{"compound": "tetragonal W4Ag", "space_group": "I4/mmm, #139", "method": "PBE", "ΔH_f [eV atom⁻¹]": 0.46}
{"compound": "monoclinic ZnCr2O2Se2", "space_group": "Cm, #8", "system": "spins antiparallel between neighbouring (010) planes", "method": "PBE0", "remark": "doubtful: the step to a band edge, which was taken from another method's bands, may not hold here", "calculated lowest direct bandgap [eV]": 2.340}